Computed values

[BEEF-vdW] TaGaSrO5 (C2/c, No. 15), uniaxial strain ∥ [010]: -1.5%: calculated band-gap energy = 3.76 eV